First-principles data

The band of the symmetric B-O stretch of OH bonded to B (mixed with the Si-O stretch of O bonded to B and Si; motion of the slab's own bonds; one mode per cell) at the reacting site before the step B-O-H* + HfCl4 → B-O-HfCl3* + HCl (earlier: BCl3 binds at O-H and loses Cl as HCl, then H2O replaces the grafted group's Cl with OH, releasing HCl (twice)) on hydroxylated α-cristobalite SiO2(101) (single silanols, 4.9 OH/nm²) (in-plane cell area of 1.6 nm²) was studied in r2SCAN+rVV10, where its average bond length for the stretching mode equals 1.371 Å and its Cartesian IFC between the bonded atoms in the bond direction equals 28.6 eV/Å².
The band of the Hf-Cl stretch of Cl bonded to Hf (mixed with the motion of the slab's own bonds; the lower in wavenumber of 2 such; 2 modes per cell) at the reacting site before the step HfCl3* → HfCl2* + Cl* (earlier: HfCl4 dissociates at its bond to Cl) on clean silicon (100) surface with p(2×2) dimer buckling (in-plane cell area of 1.2 nm²) was studied in rev-vdW-DF2, where its average bond length for the stretching mode equals 2.370 Å.